| crystal | symmetry | system | functional | remark | result |
|---|---|---|---|---|---|
| cubic Mg4ZrSnO8 | No. 216 | - | MACE-MPA-0 (machine-learned potential) | - | longitudinal wave speed c_L in a polycrystal 7.009 km s⁻¹; transverse acoustic velocity v_T in polycrystalline form 3.695 km s⁻¹; elastic-constant Debye temperature T_D 540.8 K |
| orthorhombic Te3O4 | No. 47 | P = 2 GPa | PBE+D3 | - | calculated lowest direct band-gap energy E_dir 0.625 eV |
| orthorhombic Hf3Si3N8 | No. 44 | P = 16 GPa | DFT (LDA) | doubtful | hole eff. mass (directional harmonic avg.) 0.751 m0 |
| tetragonal CdSn4S5 | No. 139 | - | MACE-MPA-0 (machine-learned potential) | - | cell volume per atom 26 Å³/atom |
| BaPtP | P213 | -1.5% uniaxial strain along [111] | vdW-DF-C09 | - | mean density of states in a window of roughly ±0.4 eV centred on E_F 0.398 states/eV per atom |
| monoclinic Cd3CuSn2O8 | No. 6 | - | SevenNet-l3i5 (machine-learned potential) | - | B_0 116 GPa |
| CsRbPtCl6 | F-43m | - | PET-MAD-S 1.6 (machine-learned potential) | without LO-TO splitting | highest Γ-point phonon frequency 333 cm-1 |
| trigonal TaWMoS6 | No. 156 | - | r2SCAN+D3(BJ) | - | cell volume per atom 18 Å³/atom |
| triclinic Li4TeO5 | No. 2 | - | DFT-PBEsol | - | longest Li–X distance (X = first-shell neighbor) 2.406 Å |
| monoclinic Zn3InFeO6 | No. 8 | - | PBE+U | - | cell length a 5.792 Å; b lattice parameter 3.343 Å; c-axis lattice parameter 14.23 Å; β angle of the conventional unit cell 97.80 deg |
| Al4PAs3 | P-4m2 | - | DFT-PBEsol | - | transverse acoustic velocity v_T in polycrystalline form 3.475 km s⁻¹; elastic-constant Debye temperature T_D 409.2 K |
| Sc3InAlN5 | R3m | +2% uniaxial strain along [1-100], other dimensions held | DFT-PBE | doubtful | electron effective mass 0.48 m0 |
| lonsdaleite Ge | - | [11-20] axis strained uniaxially by -1.5% | PET-OMAD-S (machine-learned potential) | - | softest optical mode frequency at q = 0 (negative if unstable) 57.19 cm-1 |
| ordered W0.5Mo0.5S2 | - | two-dimensional crystal, uniaxially strained in-plane by +1%, normal to a shortest lattice vector | DFT-HSE06 | - | calculated bandgap energy 2.3 eV |
| monoclinic Zn2Sn2P3As | No. 5 | +1% biaxial strain parallel to (010) | DFT-PBE | - | hole eff. mass (directional harmonic avg.) 0.094 m0; strain energy 1.435 meV atom⁻¹; mean in-plane stress (negative in compression) 0.957 GPa |
| cubic RePtNiGa | No. 216 | in the unit cell of MnPtNiGa | DFT-r2SCAN | - | mean density of states in a window of roughly ±0.2 eV centred on E_F 0.762 states/eV per atom; average Fermi velocity 2.929 10⁵ m/s; spin polarization around the Fermi energy 27.19 %; largest on-site spin moment 1.408 Bohr magnetons |